ZnSiP (C2/m)
functional: r2SCAN
splitting of the top two valence bands: 0.14 eV

NdTbCu2O2Te2 (P4mm, no. 99)
functional: r2SCAN
splitting of the top two valence bands: 0.00 eV